First-principles data

| formula | symmetry | theory | unsigned quadrupole coupling constant (QCC) of Sr [MHz] | highest zero-field quadrupole resonance frequency of the Sr nuclei [MHz] |
|---|---|---|---|---|
| Ba2O12Os3Sr | R-3m, #166 | DFT (r2SCAN) | 18.1 | 3.01 |